Simulation summary

Q: What does rev-vdW-DF2 give for adsorbed MoOF3 on Mo(110)?
A: The shortest adsorbate-surface Mo-Mo bond length is 2.53 Å, the d_min(F–Mo), adsorbate F to surface Mo is 2.16 Å, the d_min(O–Mo), adsorbate O to surface Mo is 1.97 Å, the largest Mo-F bond length inside the adsorbate is 2.04 Å and the Mo–O bond distance in the adsorbate is 1.85 Å.